{"formula": "Zn3Al2S6", "sg": "R3", "xc": "r²SCAN", "remark": "signs depend on the cell's orientation", "nonlinear optical coefficient d11 [pm/V]": -1.09}
{"formula": "PtSiS", "sg": "Pca21", "xc": "r²SCAN", "remark": "signs depend on the cell's orientation", "nonlinear optical coefficient d32 [pm/V]": -0.43}
{"formula": "Na2ZnGeO4", "sg": "Pc", "xc": "r²SCAN", "remark": "signs depend on the cell's orientation", "nonlinear optical coefficient d13 [pm/V]": 0.14}
{"formula": "tetracalcium trialuminate", "sg": "I-43m", "xc": "r²SCAN", "remark": "signs depend on the cell's orientation", "nonlinear optical coefficient d14 [pm/V]": -0.21}
{"formula": "CuMg2AlSe4", "sg": "I-42m", "xc": "r²SCAN", "remark": "signs depend on the cell's orientation", "nonlinear optical coefficient d14 [pm/V]": 1.10}
{"formula": "SrCu2SiS4", "sg": "I-42m", "xc": "r²SCAN", "remark": "signs depend on the cell's orientation", "nonlinear optical coefficient d14 [pm/V]": -0.72}
{"formula": "wurtzite magnesium sulfide", "sg": "P63mc", "xc": "r²SCAN", "remark": "signs depend on the cell's orientation", "nonlinear optical coefficient d31 [pm/V]": -0.60, "nonlinear optical coefficient d33 [pm/V]": -0.46}
{"formula": "Er3CuSnS7", "sg": "P63", "xc": "r²SCAN", "remark": "signs depend on the cell's orientation", "nonlinear optical coefficient d33 [pm/V]": -4.77}